a Si vacancy with added 4 H near the interface of pseudomorphic Si0.5Ge0.5 on Si(001), 3.4 Å into the Si from interface 1; HSE06 (remark: one site in one model; not checked against measurements); total detachment energy of 4 H to free atoms at unchanged charge state 0: 12.08 eV; energy gained on binding 4 isolated hydrogen atoms, Fermi level at the VBM of Si0.5Ge0.5: 12.08 eV; dissociation energy into 4 free H atoms, Fermi level at midgap of Si0.5Ge0.5: 11.91 eV; binding energy w.r.t. 4 gas-phase H atoms (positive when bound), Fermi level at the conduction band edge of Si0.5Ge0.5: 11.18 eV